Calculated properties

Calculations on yttrium francisite (YCu3O2(SeO3)2Cl) with r²SCAN yield an elastic constant (C11) of 147 GPa, an elastic constant (C12) of 76.5 GPa, an elastic constant (C13) of 70.5 GPa, an elastic constant (C22) of 156 GPa, an elastic constant (C23) of 60.8 GPa and an elastic constant (C33) of 133 GPa. Calculations on Rh4Pt5Zn (space group P4/mmm) with r²SCAN yield an elastic constant (C11) of 404 GPa, an elastic constant (C12) of 156 GPa, an elastic constant (C13) of 199 GPa, an elastic constant (C33) of 331 GPa, an elastic constant (C44) of 116 GPa and an elastic constant (C66) of 85.4 GPa. With r2SCAN+U, we obtain for GaVO3 (space group P2_1/m, no. 11) an elastic constant (C11) of 310 GPa, an elastic constant (C12) of 68.6 GPa, an elastic constant (C13) of 44.9 GPa, an elastic constant (C22) of 259 GPa, an elastic constant (C23) of 71.7 GPa and an elastic constant (C33) of 215 GPa. With r2SCAN+rVV10, we obtain for C24H26Co (space group P-1) an elastic constant (C11) of 17.6 GPa, an elastic constant (C12) of 7.4 GPa, an elastic constant (C13) of 6.5 GPa, an elastic constant (C22) of 15.7 GPa, an elastic constant (C23) of 4.7 GPa and an elastic constant (C33) of 21.9 GPa. Calculations on germanium monoselenide (space group Pmmn, no. 59) with r²SCAN yield an elastic constant (C11) of 96.1 GPa, an elastic constant (C12) of 5.1 GPa, an elastic constant (C13) of 34.6 GPa, an elastic constant (C22) of 140 GPa, an elastic constant (C23) of -12.5 GPa and an elastic constant (C33) of 27.5 GPa. With r²SCAN, we obtain for sodium orthotitanate (space group P-1, no. 2) an elastic constant (C11) of 105 GPa, an elastic constant (C12) of 33.6 GPa, an elastic constant (C13) of 40.5 GPa, an elastic constant (C22) of 107 GPa, an elastic constant (C23) of 35.3 GPa and an elastic constant (C33) of 96.9 GPa. With r²SCAN, we obtain for Y4CTe2S (space group P2/m, no. 10) an elastic constant (C46) of 15.1 GPa. Calculations on La2AuO4 (space group Cmce, no. 64) with r²SCAN yield an elastic constant (C44) of 16.5 GPa, an elastic constant (C55) of 15.2 GPa and an elastic constant (C66) of 7.2 GPa. With r²SCAN, we obtain for NaSr2AlP3 (space group C2/m) an elastic constant (C46) of -0.1 GPa. Calculations on Ta2Mo (space group I4/mmm, no. 139) with r²SCAN yield an elastic constant (C11) of 356 GPa, an elastic constant (C12) of 154 GPa, an elastic constant (C13) of 161 GPa, an elastic constant (C33) of 342 GPa, an elastic constant (C44) of 40.3 GPa and an elastic constant (C66) of 40.9 GPa. Calculations on SbS8Cl3 (space group P-1, no. 2) with r2SCAN+rVV10 yield an elastic constant (C45) of 0.1 GPa, an elastic constant (C46) of 0.2 GPa and an elastic constant (C56) of 0.8 GPa. With r²SCAN, we obtain for SrAgCuSe2 (space group C2/m, no. 12) (remark: elastically unstable) an elastic constant (C44) of 27.9 GPa, an elastic constant (C55) of 26.2 GPa, an elastic constant (C66) of -8.6 GPa, an elastic constant (C15) of -3.6 GPa, an elastic constant (C25) of -0.1 GPa and an elastic constant (C35) of 8.2 GPa. With r²SCAN, we obtain for silver ditungstate (space group P-1, no. 2) an elastic constant (C24) of -2.5 GPa, an elastic constant (C25) of 4.2 GPa, an elastic constant (C26) of 18.0 GPa, an elastic constant (C34) of 18.5 GPa, an elastic constant (C35) of 21.7 GPa and an elastic constant (C36) of 15.6 GPa. Calculations on Zr3Mn2Pd (space group P4/mmm, no. 123) with r²SCAN yield an elastic constant (C11) of 154 GPa, an elastic constant (C12) of 54.6 GPa, an elastic constant (C13) of 86.8 GPa, an elastic constant (C33) of 104 GPa, an elastic constant (C44) of 59.7 GPa and an elastic constant (C66) of 37.6 GPa. Calculations on Sc5Co4Au (space group P4/mmm, no. 123) with r²SCAN yield an elastic constant (C11) of 185 GPa, an elastic constant (C12) of 53.7 GPa, an elastic constant (C13) of 67.2 GPa, an elastic constant (C33) of 184 GPa, an elastic constant (C44) of 57.9 GPa and an elastic constant (C66) of 58.8 GPa. Calculations on Y2Zr2S7 (space group Imm2) with r²SCAN (remark: elastically unstable) yield an elastic constant (C11) of 165 GPa, an elastic constant (C12) of 63.1 GPa, an elastic constant (C13) of 69.2 GPa, an elastic constant (C22) of 149 GPa, an elastic constant (C23) of 68.0 GPa and an elastic constant (C33) of 164 GPa. Calculations on Y2RhZn2 (space group C2/c, no. 15) with r²SCAN yield an elastic constant (C46) of 2.8 GPa. Calculations on SrBOF3 (space group P2_1/c, no. 14) with r²SCAN yield an elastic constant (C44) of 49.8 GPa, an elastic constant (C55) of 29.0 GPa, an elastic constant (C66) of 37.0 GPa, an elastic constant (C15) of -4.0 GPa, an elastic constant (C25) of -3.1 GPa and an elastic constant (C35) of -11.8 GPa. Calculations on (H6IO6)(HSO4) (space group P-1, no. 2) with r2SCAN+rVV10 yield an elastic constant (C11) of 40.8 GPa, an elastic constant (C12) of 9.0 GPa, an elastic constant (C13) of 8.8 GPa, an elastic constant (C22) of 21.8 GPa, an elastic constant (C23) of 14.4 GPa and an elastic constant (C33) of 21.9 GPa. With r²SCAN, we obtain for Zr6NiSn2H10 (space group P-62c, no. 190) an elastic constant (C11) of 205 GPa, an elastic constant (C12) of 85.3 GPa, an elastic constant (C13) of 90.4 GPa, an elastic constant (C33) of 210 GPa and an elastic constant (C44) of 51.5 GPa. With r²SCAN, we obtain for ScMg2Zn3 (space group P-3m1) an elastic constant (C11) of 142 GPa, an elastic constant (C12) of 36.5 GPa, an elastic constant (C13) of 24.4 GPa, an elastic constant (C33) of 148 GPa, an elastic constant (C44) of 29.8 GPa and an elastic constant (C14) of 21.5 GPa. Calculations on Pb8Zn(BO3)6 (space group R-3, no. 148) with r²SCAN yield an elastic constant (C15) of 2.6 GPa. With r2SCAN+rVV10, we obtain for RhPS4 (space group P-1, no. 2) an elastic constant (C11) of 148 GPa, an elastic constant (C12) of 9.2 GPa, an elastic constant (C13) of 8.5 GPa, an elastic constant (C22) of 26.4 GPa, an elastic constant (C23) of 9.6 GPa and an elastic constant (C33) of 26.2 GPa. Calculations on La3SnO (space group C2/m, no. 12) with r2SCAN+rVV10 yield an elastic constant (C46) of -3.3 GPa. With r²SCAN, we obtain for YZrZn17 (space group R3m, no. 160) an elastic constant (C11) of 193 GPa, an elastic constant (C12) of 63.4 GPa, an elastic constant (C13) of 53.0 GPa, an elastic constant (C33) of 202 GPa, an elastic constant (C44) of 66.7 GPa and an elastic constant (C14) of -1.4 GPa. Calculations on W3Mo (space group Fm-3m) with r²SCAN yield an elastic constant (C11) of 541 GPa, an elastic constant (C12) of 193 GPa and an elastic constant (C44) of 135 GPa. With r²SCAN, we obtain for Zr4InC2S (space group P-6m2, no. 187) an elastic constant (C11) of 288 GPa, an elastic constant (C12) of 72.9 GPa, an elastic constant (C13) of 76.8 GPa, an elastic constant (C33) of 267 GPa and an elastic constant (C44) of 100 GPa. Calculations on FeCo3 (space group Immm, no. 71) with r²SCAN yield an elastic constant (C11) of 293 GPa, an elastic constant (C12) of 153 GPa, an elastic constant (C13) of 159 GPa, an elastic constant (C22) of 377 GPa, an elastic constant (C23) of 72.9 GPa and an elastic constant (C33) of 378 GPa. Calculations on La2Pd2GeSb (space group P-6m2, no. 187) with r²SCAN yield an elastic constant (C11) of 151 GPa, an elastic constant (C12) of 99.8 GPa, an elastic constant (C13) of 52.8 GPa, an elastic constant (C33) of 105 GPa and an elastic constant (C44) of 32.3 GPa. Calculations on C15 MgZn2 (space group Fd-3m) with r²SCAN yield an elastic constant (C11) of 122 GPa, an elastic constant (C12) of 50.5 GPa and an elastic constant (C44) of 57.5 GPa. Calculations on Ba3Al2 (space group Cmmm, no. 65) with r²SCAN yield an elastic constant (C44) of 11.7 GPa, an elastic constant (C55) of 15.4 GPa and an elastic constant (C66) of 5.2 GPa. With r2SCAN+rVV10, we obtain for C5H6N2O4 (space group P-1, no. 2) an elastic constant (C24) of 1.7 GPa, an elastic constant (C25) of 1.2 GPa, an elastic constant (C26) of -12.8 GPa, an elastic constant (C34) of 6.7 GPa, an elastic constant (C35) of 9.7 GPa and an elastic constant (C36) of -0.1 GPa.